gaseous Ru(PhEt)(dmbd), name: (2,3-dimethylbutadiene)(ethylbenzene)ruthenium
functional: ωB97X-D3(BJ)
zero-point energy: 8.315 eV

gas-phase reaction Al(CH3CH(CH2)CH3)2Br → Al(CH3CH(CH2)CH3)(CH3)Br + CH3CHCH2
functional: transition-state theory on PBE0-D3(BJ) with Lindemann falloff
remark: the same calculation in ωB97M-V missed its lab check on main-group rates
log10 of the rate constant in s⁻¹ (300 °C, in 100 Pa of N2): -0.4